Computed values

Formula & Space group & System & Theory & Remark & Result \\
\hline
Ga vacancy near the pseudomorphic Al0.5Ga0.5N/GaN(0001) interface & - & 6.2-Å depth in GaN relative to interface 1, (0001) (Ga-polar) GaN face adjoining Al0.5Ga0.5N, bonded to 4 N atoms & TASK & one site in one model; the defect moves or rebonds away from this site; a broken-symmetry spin state; the same calculation in HSE06 missed its lab check & effective correlation energy U (charge +2) -0.74 eV; effective correlation energy U (charge +1) 0.35 eV \\
zincblende AlAs & F-43m, No. 216 & pair made of a vacancy on the arsenic sublattice and arsenic-site tellurium, charge 0, atom: Al with 2 As at 2.48 to 2.49 Å, 1 Al at 2.72 Å and 1 Te at 3.10 Å, 2.0 Å from the defect & PBEsol ΔSCF on r2SCAN geometries & such values missed their lab check, which had only other elements; one k-point can split like atoms by about 0.3 eV & core-level Al 2p binding-energy shift (relative to the perfect crystal) 0.10 eV \\
OH/H-terminated Ge(100)-(2×1) (one of each per dimer, all OH on the same side of the dimer row) & - & band of the bend of OH bonded to Ge (the higher in wavenumber of 2 such; one mode per cell) at the reacting site after the step O-H* + Hf(NEtMe)4 → O-Hf(NEtMe)3* + HNEtMe, in-plane cell area of 1.3 nm² & rev-vdW-DF2 & not checked against measurements; the product may have lower forms & infrared intensity (per cell, field normal to the surface) 10 km/mol \\
amorphous In-Ga-Zn oxide (In:Ga:Zn = 5:1:6) & - & O atom (bonded to 2 In and 2 Zn; 3.65 Å from the defect) at interstitial H (charge -1; as H on metal; nearest metals Zn at 1.7 Å, Zn at 1.9 Å, In at 2.3 Å, Zn at 2.5 Å and Zn at 3.1 Å) & r²SCAN & such values missed their lab check; a learned potential made the glass; usually not the lowest form at this charge; includes a lasting rearrangement of the glass & quadrupole coupling C_Q of ¹⁷O -2.34 MHz; field-gradient asymmetry η 0.55 \\
wet-etch cleavage of the Si-C bond of SiF3-CH2Cl by HF2⁻ in water (cluster stand-in for an as-deposited or plasma-exposed low-k film) & - & 3 additional explicit water molecules, 1 M etchant, associative mechanism & r2SCAN-D4/SMD//B3LYP-D4 & this method missed its lab check & Gibbs energy barrier at 25 °C (largest rise from the reactants or any minimum reached first) 75.4 kJ/mol; log10 of the Eyring rate per bond in s⁻¹ (25 °C, 1 mol/L of etchant) -0.4 \\
amorphous InGaZnO_x (In/Ga/Zn molar ratio 4/1/1) & - & O atom (bonded to 1 In, 1 Ga and 1 Zn; 3.87 Å from the defect) at interstitial H (charge -1; as a hydroxyl; nearest metals Zn at 2.4 Å, In at 2.7 Å, In at 3.1 Å, Ga at 3.1 Å and Ga at 3.2 Å) & HSE06 on r2SCAN geometries & such values missed their lab check; a learned potential made the glass; it may ionize in a larger cell; metals trap two of the electrons, and in HSE06 such forms are almost never as stable as charge +1; includes a lasting rearrangement of the glass & quadrupole coupling C_Q of ¹⁷O 6.00 MHz \\
Si3H8* → SiH3SiH2SiH2* + H* on Cl-precovered Co/Si-terminated CoSi(100) (8.5 Cl/nm²) & - & in-plane cell area 1.17 nm² & harmonic transition-state theory on rev-vdW-DF2 & this method missed its lab check on clean surfaces' barriers; the surface itself rearranges; it may split as it lands; the layer rearranges into a higher form than its reference, and a lower one may exist & log10 of the forward rate constant in s⁻¹ (200 °C) 1.6; log10 of the forward rate constant in s⁻¹ (300 °C) 3.3; log10 of the forward rate constant in s⁻¹ (400 °C) 4.5 \\
adsorbed Sn monomer at a type-B step (triangular microfacet) on Pd(111) & - & - & PBEsol & the same calculation in r2SCAN+rVV10 missed its lab check on metal adatoms; the program warned about an electronic state & adsorption energy at the step's foot, from the free atom (negative if bound) -6.058 eV \\
bare wurtzite ZnO(10-10) & - & etch step *OH + *OH → *O + H2O(g) (H2O forming from OH and a neighbouring OH; once the site has reacted with 2 HBr), 1.34 nm² cell & r2SCAN+rVV10 & not checked against measurements; the initial surface may have a lower form & reaction energy (to the separated products) 2.23 eV; reaction energy (to the adsorbed products, before desorption) 1.21 eV \\
unsupported 6-cation-layer ZrO2 (-111) slab cleaved from the monoclinic P21/c phase & - & unpassivated slab, 1 substitutional Ta at Zr and 1 substitutional N at O per 44 Å² in-plane cell, dopants in the second cation plane from the surface & r2SCAN on r2SCAN+rVV10 geometries & the same calculation in r2SCAN+rVV10 missed its lab check & segregation energy from the film's middle (negative if favorable) -0.200 eV per Ta \\
the reaction Al(N(CH3)2)* + H* → Al* + HN(CH3)2* on Al/Cu-terminated θ-CuAl2(101) & - & - & rev-vdW-DF2 & this method puts whole depositions too far uphill & reaction energy (each species adsorbed separately) 0.20 eV \\
Co(0001) with a single adatom & - & reaction Co* + Hhfac(g) → Co(hfac)(g) + 0.5 H2(g) at the added Co atom (originally bonded to 3 Co), surface area of 1.31 nm² per cell & RPBE//r2SCAN+rVV10 & not checked against measurements & overall reaction energy per atom removed 1.54 eV \\
O interstitial near the SiO2/Si3N4 interface & - & 1.5 Å inside a-Si3N4 from interface 2, Si coordination number 3 (q = +2) and 2 (q = -2) & HSE06 & one site in one model; the glass itself may hold the carrier; includes a wider rearrangement of the stack; the defect moves or rebonds away from this site; this method missed its lab check & transition level above valence band of amorphous Si3N4 (+1/0) 0.27 eV; transition level below conduction band of amorphous Si3N4 (+1/0) 4.17 eV; transition level above valence band of amorphous SiO2 (+1/0) 2.60 eV; transition level below conduction band of amorphous SiO2 (+1/0) 4.87 eV \\
defect complex of an oxygen vacancy and an added hydrogen atom near the a-ZrO2/a-SiO2 heterointerface & - & within non-crystalline ZrO2, 0.3 Å from interface no. 1 & HSE06 & one site in one model; the passivant doesn't stay bonded at the defect; this method missed its lab check & isotropic Zr-91 hyperfine coupling of the atom with the most spin (charge state +2) 0.7 MHz \\
hydroxylated SrO-ended tetragonal SrTiO3(001) slab, 3.3 nm⁻² OH bridging two Sr plus 3.3 nm⁻² lattice OH & - & etch step *Sr + *OH + HF(g) + HF(g) → *Sr-F + HF(g) + H2O(g) (HF turning OH into H2O, with a second HF as the proton's relay, with its F going to Sr), surface area of 1.21 nm² per cell & rev-vdW-DF2//r2SCAN+rVV10 & not checked against measurements; a better way to the gas may need less; no saddle was found; other bonds change too; the surface is metastable, as it has a lower form & overall barrier (largest rise from any state to a later one, desorption included) 2.66 eV \\
CF2 adsorbed on chlorinated α-Al2O3(0001), with 5.1 terminal Cl and 5.1 bridging OH per nm² & - & coverage 0.73 per nm², intact & ωB97M-V//r2SCAN+rVV10 & not checked against measurements; at best metastable, as a reacted form is lower in r2SCAN+rVV10; a bond of the surface opens & adsorption energy (negative if bound) -0.58 eV \\
Ni & Fm-3m, No. 225 & tensile axis ∥ [111], all other σij = 0 & PBEsol & past the first instability in PBEsol & strain energy (at 15% tensile strain) 195.1 meV/atom; strain energy (at 17.5% tensile strain) 250.1 meV/atom; strain energy (at 20% tensile strain) 307.7 meV/atom; strain energy (at 22.5% tensile strain) 366.8 meV/atom; strain energy (at 25% tensile strain) 426.5 meV/atom; strain energy (at 27.5% tensile strain) 486.0 meV/atom \\
HfC & Fm-3m & Ni on C's site, rich limits set by the pure elements or spontaneous vacancies, ignoring other compounds & r²SCAN & not checked against measurements & solution energy (Hf-rich, Ni from bulk Ni) 2.21 eV; solution energy (C-rich, Ni from bulk Ni) 3.66 eV \\
CoSi2 & Fm-3m, No. 225 & O trapped at a vacancy of Si, O adjacent to 1 Si and 2 Co, including the cost of creating the Si vacancy, relative to gas-phase O2 and pure silicon & r²SCAN & not checked against measurements & solution energy (without zero-point energy) 0.88 eV; solution energy (with zero-point energy) 0.92 eV \\
aqueous-phase peroxyacetic acid oxidation of the Si-H bond in a SiH(GeH3)2-H cluster representing SiGe & - & 3 additional explicit water molecules, 1 M etchant, single-step oxidation & ωB97M-V/SMD//B3LYP-D4 & this method missed its lab check & electronic energy of the transition state relative to the separated reactants (Si-O forms, H-O forms, Si-H breaks, O-O breaks and H transfer) 98.7 kJ/mol \\
4H-SiC & P63mc, No. 186 & pair made of silicon-site vanadium and silicon on the carbon site, 4H polytype, charge 0, spin 1/2, on the quasi-cubic site of C and the quasi-cubic site of Si, about C1 symmetry, nucleus: V with 4 C at 1.90 to 2.40 Å and 2 Si at 2.28 to 2.61 Å, part of the defect and with the most spin & PBEsol on HSE06 geometries & transition-metal guests' couplings missed their lab check; the orbital term is left out, and may be large & isotropic ⁵¹V hyperfine coupling a -51.0 MHz; axial ⁵¹V hyperfine coupling b (A∥ = a + 2b) -68.2 MHz \\
monolayer of WS2 & - & one impact of a neutral 5 eV H atom, incident along the normal, on a line that passes 0.49 Å from S at the top and 1.42 Å from W 1.6 Å below the top, slab at 0 K, depths below the host's highest atom, negative above it & r2SCAN molecular dynamics & one trajectory, not a mean & kinetic energy of the slab (at 11.3 fs) 0.28 eV; kinetic energy of the slab (at 13.4 fs) 0.25 eV; kinetic energy of the slab (at 17.6 fs) 0.18 eV; kinetic energy of the slab (at 21.8 fs) 0.10 eV; kinetic energy of the slab (at 28 fs) 0.04 eV; kinetic energy of the slab (at 32.2 fs) 0.06 eV \\
bare W(110) & - & Si atom (in SiH; bonded to H, and to 4 W of the surface) of the adsorbed product of the step SiH2* → SiH* + H* (earlier: SiH4 dissociates at its bond to H, then the fragment gives H to the face), coverage 0.88 per nm² & PBEsol ΔSCF on r2SCAN+rVV10 geometries & its lab check passed, but had no case like this; the product may have lower forms & core-level Si 2p3/2 binding energy (from the Fermi level, calibrated to one measured line) 98.84 eV \\
non-crystalline In-Ga oxide of metal composition In:Ga = 1:1 & - & Ga atom (with a share of the trapped electrons; neighbours O at 1.88, 1.90 and 1.94 Å; nearest metal In at 2.86 Å; 1.31 Å from the defect) at an O vacancy (charge 0; the missing O was bonded to 2 In and 2 Ga; nearest metals Ga at 1.3 Å, In at 1.9 Å, In at 2.2 Å, Ga at 2.6 Å and Ga at 3.6 Å) & r²SCAN & such values missed their lab check; a learned potential made the glass & quadrupole coupling C_Q of ⁷¹Ga -15.4 MHz; field-gradient asymmetry η 0.68 \\
a free-standing (-111) film of 6 cation layers cut from monoclinic (P21/c) HfO2 & - & bare, doped with 2 Dy for Hf and 1 O vacancy per 44 Å² cell, dopants in the middle layers & r2SCAN+rVV10 & not checked against measurements & mean change on doping in the bond vectors of cation layer 1 (counted from the surface, mean of both faces) 0.09 Å; mean change on doping in the bond vectors of cation layer 2 (counted from the surface, mean of both faces) 0.12 Å; mean change on doping in the bond vectors of cation layer 3 (counted from the surface, mean of both faces) 0.27 Å \\
otherwise clean Si0.5Ge0.5(001)-(2×1) strained to the Si lattice constant (−2.0%) & - & reaction NH* → N* + H* (decomposition of an adsorbed fragment; the group's H moves to a surface Ge atom that is bonded to its site) bridging neighbouring atoms of two dimers in one row (Si and Si), A = 2.36 nm² per surface cell & HSE06-D3(BJ)//r2SCAN+rVV10 & not checked against measurements; one random arrangement of the alloy; the surface rearranged as it relaxed & reaction energy 0.74 eV; reaction energy (to the product, at the best site found) 0.58 eV \\
2H-AlN & - & pair made of aluminum-site calcium and aluminum-site beryllium, charge -1, spin 1/2, about C1 symmetry, nucleus: Be with 4 N at 1.79 to 1.82 Å, part of the defect, 1.79 Å from the atom with the most spin & r2SCAN on HSE06 geometries & - & isotropic ⁹Be hyperfine coupling a 5.07 MHz; axial ⁹Be hyperfine coupling b (A∥ = a + 2b) -0.87 MHz; quadrupole coupling eQVzz/h of ⁹Be 0.32 MHz; net spin on the atom (in its Voronoi cell) -0.009 electrons \\
defect complex of an oxygen vacancy and an added hydrogen atom near the a-SiO2/a-InGaZnO4 heterointerface & - & within non-crystalline SiO2, 0.1 Å from interface no. 2 & HSE06 & one site in one model & net spin moment (charge state 0) 1 μB; length of the H atom's shortest bond, to Si (charge state 0) 1.492 Å; intrinsic atomic orbital (IAO) charge of the H atom (charge state 0) -0.23 e; largest Hirshfeld spin of one atom, on In (charge state 0) 0.39 μB \\
C & Fd-3m & Y on C's site, charge 0, spin 1/2, about Cs symmetry, nucleus: C with 4 C at 1.51 to 1.56 Å, 2.2 Å from the atom with the most spin, mean of 2 alike & HSE06 & - & isotropic ¹³C hyperfine coupling a 26.1 MHz; axial ¹³C hyperfine coupling b (A∥ = a + 2b) 2.68 MHz; net spin on the atom (in its Voronoi cell) 0.022 electrons; net s spin on the atom (in its PAW sphere) 0.004 electrons; net p spin on the atom (in its PAW sphere) 0.012 electrons \\
the aqueous cleavage of the B-O bond of B(OH)2-OSi(OH)3 (a cluster model of borosilicate glass) by F⁻ & - & no further explicit waters, etchant at 1 mol/L, associative path & r2SCAN-D4/SMD//B3LYP-D4 & this method missed its lab check; with so few waters the barrier may be far off & Gibbs energy barrier at 25 °C (largest rise from the reactants or any minimum reached first) 80.3 kJ/mol; log10 of the Eyring rate per bond in s⁻¹ (25 °C, 1 mol/L of etchant) -1.3 \\
inward diffusion of S at the Ni/Si-terminated NiSi(111) surface & - & axes b < a < c, 1.3 S atoms/nm², from its most stable site up to 2.15 Å deep to that 2.15 to 4.3 Å deep & rev-vdW-DF2 & not checked against measurements; a whole plane shifted sideways, so it may depend on the slab's size; metastable, as a structure with a displaced host atom lies over 1 eV lower; the saddle leads to a state with a displaced host atom; not the effective barrier, as the route passes a lower minimum that would trap the atom & energy of the saddle point relative to the starting site (without zero-point energy) 0.24 eV \\
non-crystalline In-Zn oxide of metal composition In:Zn = 2:1 & - & Zn atom (bonded to 4 O; 3.14 Å from the defect) at interstitial H (charge -1; as H on metal; nearest metals Zn at 2.0 Å, In at 2.0 Å, Zn at 2.0 Å, Zn at 2.3 Å and Zn at 3.1 Å) & LAK on r2SCAN geometries & such values missed their lab check; a learned potential made the glass; it may ionize in a larger cell; usually not the lowest form at this charge; the sign means little, as η is near 1 & quadrupole coupling C_Q of ⁶⁷Zn 10.7 MHz \\